DFT results

Formula; Space group; Case; Theory; Remark; Result
LiTiZnGa; Pmmm; -; AM05; -; atomic volume 15 Å³ per atom
VNb2C2; R-3m; -; hybrid DFT (HSE06); doubtful: it includes the strain energy of another functional's geometry; formation energy per atom -0.6 eV/atom
Cd2K2OSe2; No. 12; under biaxial strain of -1.5% in the (010) plane; evGW@r2SCAN; -; calculated lowest direct bandgap 2.965 eV
RbCdYBr3Cl3; P1; -; LAK; doubtful; hole effective mass (harmonic mean over directions) 2.825 m₀
ordered ZnTe0.75Se0.25; No. 8; -; DFT (PBEsol); doubtful; static dielectric constant κ 10
SnInNaF6; No. 149; ε_biax = +1% in the (0001) plane, all other strains zero; DFT (r2SCAN); without LO-TO splitting; highest Γ-point phonon frequency 542 cm-1
ordered Sn0.625Si0.375; No. 38; -; hybrid DFT (HSE06); -; atomic volume 29 Å³ per atom
CsMg2Cd2Bi3; P4mm; -; DFT (r2SCAN); -; "theoretical density 6.309 g/cc; nearest-neighbor distance averaged over all atoms 3.086 Å; a-axis lattice constant 4.833 Å; c-axis lattice parameter 11.64 Å; mean first-shell distance at the Bi site 3.000 Å"
PbSnGe2Te6; No. 149; -; r2SCAN+SOC; -; electronic density of states near the Fermi level (within about 0.2 eV) 0.306 states/eV per atom
Ti3TaNb2W3Al3; Imm2; +1% biaxial strain in the (001) plane; DFT (r2SCAN); -; "a-axis lattice constant 4.571 Å; cell length b 13.71 Å; c-axis lattice parameter 6.321 Å; theoretical density 9.582 g/cc; nearest-neighbor distance averaged over all atoms 2.775 Å; minimum first-shell coordination distance d_min of Ta 2.775 Å"
SnRhSr; No. 129; -; HISS; -; atomic volume 26 Å³ per atom
ordered AlAs0.5Sb0.5; No. 31; -; HISS+SOC; -; calculated lowest direct bandgap 1.627 eV
Sc3Se2SF3; R32; -; DFT (PBEsol); -; "C13 57.49 GPa; C33 173.2 GPa; C44 46.13 GPa; isotropic Poisson ratio (VRH) 0.334; longitudinal sound speed in the polycrystalline material 5.993 km s⁻¹; transverse elastic wave velocity in the polycrystal 2.993 km s⁻¹"
HfGeTe; No. 129; -; MACE-MPA-0 (machine-learned potential); without LO-TO splitting; highest Γ-point phonon frequency 167 cm-1
La3SbTe2; No. 71; -; PET-OMAD-S (machine-learned potential); -; formation energy per atom -1.3 eV/atom
AlPtRhTi; No. 119; constrained to the TiCoPtAl lattice; SCAN; -; average Fermi velocity 3.808 10⁵ m/s